r2SCAN run on Ac2 Co2 O3 Se2 (I4/mmm) finished: calculated density = 7.95 g/cm³, energy above the convex hull of competing phases = 36 meV per atom, atomization energy per atom = 5.51 eV/atom